## Pt2NiCuAl6 (P3m1, no. 156), neutral V(Al) (next to 3 Ni and 3 Pt), cell size N_atoms = 30
HLE17 results
density of states within about 0.4 eV of the Fermi energy: 0.258 states/eV per atom

## MgLaPd2Ga (I-4m2)
PBEsol results
density of states within about 0.4 eV of the Fermi energy: 0.585 states/eV per atom

## Ru2Al3 (I4/mmm, no. 139), Li(Ru), Li doping level: 5.56%
HSE12 results
density of states within about 0.4 eV of the Fermi energy: 0.169 states/eV per atom

## AuSb2F12 (P-1, no. 2), neutral V(F) (site 4 of 6), cell size N_atoms = 30
LDA results
remark: doubtful: the average over energy may be far from the value at the Fermi level itself, and can even change the other way
density of states within about 0.4 eV of the Fermi energy: 0.228 states/eV per atom

## Na3Pt10Si5 (R32)
rVV10 results
density of states within about 0.4 eV of the Fermi energy: 0.365 states/eV per atom

## Mg6Pd2Zn (P-3m1), Sn substituting for Mg (next to 3 Mg, 3 Pd and 1 Zn), 1 in 24
PBEsol results
density of states within about 0.4 eV of the Fermi energy: 0.304 states/eV per atom

## ScS (P63/mmc), (11-20) surface, 9.0 Å film
r2SCAN results
density of states within about 0.4 eV of the Fermi energy: 0.607 states/eV per atom

## Sc5NO5 (C2/m, no. 12)
PBEsol results
density of states within about 0.4 eV of the Fermi energy: 0.236 states/eV per atom
arithmetic mean of the Voigt and Reuss shear moduli: 116.2 GPa
polycrystalline Young's modulus (Hill): 287.0 GPa
VRH Poisson's ratio: 0.234
aggregate compressional wave velocity VP: 8.908 km s⁻¹
transverse sound velocity vt of the polycrystalline aggregate: 5.246 km s⁻¹

## α-Ti3C2Si, Be(Si), 1/8 substitution
PBEsol results
density of states within about 0.4 eV of the Fermi energy: 0.297 states/eV per atom

## 1T'-TaTe2 (C2/m), Se substituting for Te (site 3 of 3), 1 in 18
r2SCAN-L results
density of states within about 0.4 eV of the Fermi energy: 0.403 states/eV per atom

## antiperovskite Co3AlC, Si(Al), Si doping level: 25%
WC results
density of states within about 0.4 eV of the Fermi energy: 0.695 states/eV per atom

## La2Pd4ZnAl3 (C222, no. 21), Tl(Al) (4-fold site), 1/9 substitution
HSE06 results
remark: doubtful: it relaxed to a cell whose proportions differ from the given one's by over 8%
density of states within about 0.4 eV of the Fermi energy: 0.465 states/eV per atom

## Mg14InSn (P4/mmm, no. 123)
r2SCAN+rVV10+SOC results
density of states within about 0.4 eV of the Fermi energy: 0.386 states/eV per atom

## RhPt2CuAl8 (P422, no. 89), Ga(Al), 1/16 substitution
r2SCAN results
density of states within about 0.4 eV of the Fermi energy: 0.380 states/eV per atom

## CaNi4Sb2 (P42/mnm, no. 136), neutral H(i), cell size N_atoms = 28
PBEsol results
density of states within about 0.4 eV of the Fermi energy: 0.788 states/eV per atom

## NbSiSb (P4/nmm), Ga substituting for Sb, 1 in 8
r2SCAN+rVV10 results
density of states within about 0.4 eV of the Fermi energy: 0.240 states/eV per atom